DFT results

With TASK, we obtain for substitutional nitrogen (N_O) near the interface in an amorphous Al2O3-on-InGa3Zn2O8 stack, both layers amorphous (a-InGa3Zn2O8 side, 0.2 Å from interface 1, local coordination 1 Al + 1 Ga + 1 Zn) (remark: one site in one model; a nearby site is lower; a lower state of another sort isn't counted; includes a wider rearrangement of the stack; not converged with the cell's size; the same calculation in HSE06 missed its lab check) a transition level above valence band of amorphous InGa3Zn2O8 (+3/+2) of 1.37 eV.
With harmonic transition-state theory on rev-vdW-DF2, we obtain for the reaction TiBr4* + SiI3* → TiBr3* + SiBrI3* on Si/Ti-terminated C54-TiSi2(131) (axes a < b < c) (remark: this method missed its lab check on barriers; a reactant or product has no intact minimum; further bonds break past the saddle) a log10 of the forward rate constant in s⁻¹ (200 °C, per site at unit coverages) of 1.8, a log10 of the forward rate constant in s⁻¹ (300 °C, per site at unit coverages) of 3.7 and a log10 of the forward rate constant in s⁻¹ (400 °C, per site at unit coverages) of 5.0.
With r2SCAN+rVV10//rev-vdW-DF2, we obtain for the reaction Ni(dmap)2* → Ni(CH3N(CH3)CHCH(CH3)O)(dmap)* + H* on Ni/Si-terminated NiSi(111) precovered with 2.6 N(CH3)2 per nm² (1.54 nm² cell, dmap: 1-dimethylamino-2-propoxide) (remark: the same calculation in rev-vdW-DF2 missed its lab check on clean surfaces' barriers; the layer rearranges into a higher form than its reference, and a lower one may exist; any barrier to entering the layer is left out) an energy of the transition state relative to the gas-phase reactant of -0.65 eV.
With r2SCAN with HSE06 band edges, we obtain for Sc on Ta's site in Ta3N5 (space group Cmcm) (on the 4c site with 6 N neighbours at a mean 2.08 Å) a highest stable charge of 3 e.
With PBEsol on r2SCAN+rVV10 geometries, we obtain for a free-standing ZrO2 slab (parent phase: monoclinic P21/c, orientation: (-111), cation layers: 6) (2 H2O adsorbed per face, 1 Sr for Zr and 1 O vacancy per 44 Å² cell, dopants in the middle layers) (remark: not checked against measurements; sensitive to the arrangement of H) a magnitude of the change on doping in the vacuum-level step of 0.04 eV.
With rev-vdW-DF2, we obtain for the band of the symmetric N-H stretch of hydrogen-bonded NH2 bonded to Si (one mode per cell) at the reacting site after the step N-H* + Ru(EtCp)(dmpd) → N-Ru(EtCp)* + Hdmpd (dmpd = 2,4-dimethylpentadienyl) on β-Si3N4(0001) covered with NH2 (6.0 nm⁻²) and NH (6.0 nm⁻²) (computational cell 1.5 nm² in area) (remark: the product may have lower forms) a mean length of the stretching bonds of 1.026 Å.
With HSE06 ΔSCF, we obtain for an O atom (bonded to 2 Si at 1.60 to 1.61 Å with an angle of 145°; 7.5 Å from the defect's centre; 4.9 Å into the amorphous SiO2 from the other interface) at interstitial H (charge +1; 1.3 Å into the amorphous SiO2 from the interface) in a stack of monoclinic-phase (001) HfO2 on top of a-SiO2 (remark: atoms' shifts narrowly missed their lab check; one small model of the interface; includes this model's interface dipole) a core-level O 1s binding-energy shift (relative to the mean line inside the monoclinic HfO2 without the defect) of 1.93 eV.
With r2SCAN meta-GGA, we obtain for a Co substitutional on Zn in TeZn (space group F-43m) (lowest-energy configuration for each charge state) (remark: not checked against measurements) a lowest principal value of the elastic dipole (positive if it expands the crystal) (charge -1, Fermi level at the valence band top) of -3.0 eV, a middle principal value of the elastic dipole (positive if it expands the crystal) (charge -1, Fermi level at the valence band top) of -3.0 eV and a highest principal value of the elastic dipole (positive if it expands the crystal) (charge -1, Fermi level at the valence band top) of -1.2 eV.
With r2SCAN+rVV10, we obtain for the reaction O-Cu(hfac)* + H2 → O-CuH* + Hhfac (co-reactant's ligand exchange; following O-H* + Cu(hfac)2 → O-Cu(hfac)* + Hhfac; the grafted Cu is bonded to one O of the surface) on hydroxylated (101) surface of α-cristobalite SiO2, 4.9 OH nm⁻², all single silanols (slab model with a 1.63 nm² lateral cell) (remark: this method missed its lab check on barriers) an activation barrier (from the adsorbed state) of 1.10 eV, a transition-state energy (relative to the separated reactants) of 0.88 eV, a reverse barrier (from the adsorbed products) of 0.04 eV and an overall barrier (largest rise from any state to a later one, desorption included) of 1.78 eV.
Calculations on amorphous In-Ga-Zn oxide (In:Ga:Zn = 1:1:4) (defect-free) with LAK ΔSCF on r2SCAN geometries (remark: such values missed their lab check; a learned potential made the glass) yield a change in the mean binding-energy difference O 1s less Ga 2p (relative to crystalline β-Ga2O3, mean over 6 quenched samples) of -0.21 eV, a change in the mean binding-energy difference O 1s less Ga 2p (relative to crystalline β-Ga2O3, lowest of 6 quenched samples) of -0.44 eV, a change in the mean binding-energy difference O 1s less Ga 2p (relative to crystalline β-Ga2O3, highest of 6 quenched samples) of -0.11 eV, a scatter (1σ) of the change in the mean binding-energy difference O 1s less Ga 2p (over 6 quenched samples) of 0.13 eV, a change in the mean binding-energy difference O 1s less In 3d (relative to crystalline In2O3, mean over 6 quenched samples) of 0.12 eV and a change in the mean binding-energy difference O 1s less In 3d (relative to crystalline In2O3, lowest of 6 quenched samples) of 0.03 eV.
Calculations on Be on Si's site in CoSi2 (space group Fm-3m) with r2SCAN meta-GGA (remark: not checked against measurements) yield a solution energy (against bulk Be and bulk Si) of 1.16 eV.
With r2SCAN+rVV10, we obtain for a surface Zn atom (bonded to 2 S, and to O of the adsorbate; 0.4 Å below the adsorbate-free surface's top heavy atom; one of 2 alike) beside reacted O3 (split into 3 × O (on S and Zn)) on bare zinc-blende ZnS(110) (coverage 0.82 per nm²) (remark: other products may be lower) a shortest bond length Zn-S of 2.24 Å, a longest bond length Zn-S of 2.25 Å and a bond length Zn-O (to the adsorbate) of 1.96 Å.